Calculated properties

## V3CuO9 (C2/c)
DFT-r2SCAN results
mass density: 3.17 g/cm³
formation energy ΔEcp relative to the most competing phases: 65 meV atom⁻¹
cohesive energy (E_coh): 5.42 eV atom⁻¹

## LiPtRhO4 (Imma)
DFT-r2SCAN results
computed E_gap: 1.45 eV